SnTiSrBaO$_{6}$ (space group Pmm2, No. 25) by LDA → lattice constant a 5.593 Å, lattice constant b 5.616 Å, lattice constant c 4.017 Å
SnSiO$_{4}$ (space group P$\bar{4}$2$_{1}$m, No. 113), point defect Bi$_{Sn}$, 1 of 4 replaced by r2SCAN → lattice constant a 4.502 Å, lattice constant c 6.026 Å, mean distance from the doped site to its 6 nearest neighbours 2.162 Å, change in volume per atom 3.371 %